DFT results

tetragonal PTO (space group P4mm, No. 99), Na incorporated on the Pb sublattice (NaPb); r2SCAN; Bader charge on Na for defect charge state q = -1: 0.90 e